{"formula": "4H-carborundum", "case": "nearest-neighbor Mg_{Si}–Al_{Si} pair, 4H polytype, charge 0, spin 3/2, on the hexagonal site of Si and the quasi-cubic site of Si, about Cs symmetry, nucleus: C with 3 Si at 1.86 Å and 1 Mg at 2.13 Å, 3.42 Å from the atom with the most spin, mean of 2 alike", "xc": "DD-PBE0 on HSE06 geometries", "¹³C isotropic hyperfine parameter a_iso [MHz]": 10.8, "axial component b of the carbon-13 hyperfine tensor (A∥ = a + 2b) [MHz]": 12.8, "Voronoi atomic spin population ρ [electrons]": 0.413}
{"formula": "hafnium zirconate", "sg": "Pc, no. 7", "case": "nearest-neighbor Y_{Hf}–C_{O} pair, polar orthorhombic phase, Hf and Zr in alternate (001) planes, charge 0, spin 1/2, on the O site with 2 Hf and 2 Zr at a mean 2.19 Å, about C1 symmetry, nucleus: C with 1 O at 1.43 Å, 2 Zr at 2.22 to 2.25 Å, 1 Hf at 2.41 Å and 1 Y at 2.61 Å, part of the defect and with the most spin", "xc": "r2SCAN on HSE06 geometries", "remark": "this charge is never the stable one; in a test radical the isotropic part was over 25% off the all-electron value", "¹³C isotropic hyperfine parameter a_iso [MHz]": 121, "axial component b of the carbon-13 hyperfine tensor (A∥ = a + 2b) [MHz]": 65.9}
{"formula": "C", "sg": "Fd-3m", "case": "Pd on C's site, charge +1, spin 1/2, about C3v symmetry, nucleus: C with 4 C at 1.52 to 1.55 Å, 2.25 Å from the atom with the most spin, mean of 3 alike", "xc": "DD-PBE0 on HSE06 geometries", "¹³C isotropic hyperfine parameter a_iso [MHz]": 36.8, "axial component b of the carbon-13 hyperfine tensor (A∥ = a + 2b) [MHz]": 4.25, "Voronoi atomic spin population ρ [electrons]": 0.035}
{"formula": "ferroelectric orthorhombic hafnium(IV) oxide", "case": "nearest-neighbor C_{O}–C_{O} pair, charge +1, spin 1/2, on the O site with 4 Hf at a mean 2.18 Å and the O site with 4 Hf at a mean 2.18 Å, about C1 symmetry, nucleus: C with 1 C at 1.31 Å and 4 Hf at 2.26 to 2.86 Å, part of the defect, 1.31 Å from the atom with the most spin", "xc": "DD-PBE0 on HSE06 geometries", "remark": "the electron may be partly the host's own", "¹³C isotropic hyperfine parameter a_iso [MHz]": -8.53, "axial component b of the carbon-13 hyperfine tensor (A∥ = a + 2b) [MHz]": 22.4, "Voronoi atomic spin population ρ [electrons]": 0.244}
{"formula": "2H-aluminium nitride", "case": "nearest-neighbor Li_{Al}–C_{N} pair, charge 0, spin 1/2, about Cs symmetry, nucleus: C with 1 N at 1.55 Å and 4 Al at 1.90 to 2.27 Å, part of the defect and with the most spin", "xc": "r2SCAN on HSE06 geometries", "remark": "this charge is never the stable one; in a test radical the isotropic part was over 25% off the all-electron value", "¹³C isotropic hyperfine parameter a_iso [MHz]": 104, "axial component b of the carbon-13 hyperfine tensor (A∥ = a + 2b) [MHz]": 57.0}